Simulation summary

compound  space group  case  theory  remark  result
C  Fd-3m  substitutional W atom, net spin 0 μB at charge -2 and 1 μB at charge -3  r²SCAN  an unsure charge correction; one charge would lose its carrier to a band; the carrier changes its orbital on the way; such barriers missed their lab check, and real ones can be far lower  Marcus barrier for conduction-band electron capture by the -2 charge state 0.33 eV
wurtzite GaN  P63mc  Li–Ca complex (Li_i–Ca_Ga), charge 0, atom: Li with 3 N at 1.85 to 1.94 Å and 6 Ga at 2.26 to 2.44 Å, part of the defect  r²SCAN  -  net Bader charge on Li in the ground state 0.80 e
a-In–Ga–Zn–O with cation ratio In:Ga:Zn = 2:1:3  -  Zn atom (bonded to 5 O; 3.49 Å from the defect) at interstitial H (charge +1; as a hydroxyl; nearest metals In at 2.5 Å, Zn at 2.6 Å, In at 2.6 Å, Zn at 2.7 Å and Zn at 2.8 Å)  LAK on r2SCAN geometries  such values missed their lab check; a learned potential made the glass  ⁶⁷Zn quadrupole coupling constant (C_Q) 13.6 MHz
reaction Ir(EtCp)(CO)2* → Ir(CO)2* + (EtCp)* on Ir(111) precovered with 1.9 (EtCp) per nm²  -  1.61 nm² cell  RPBE//rev-vdW-DF2  the barrier may be too high, as the path starts above the reactants' lowest state  transition-state energy referenced to the vapor-phase reactant 1.04 eV; coverage-induced shift of the transition-state energy from its clean-surface value, both relative to the gas phase 1.83 eV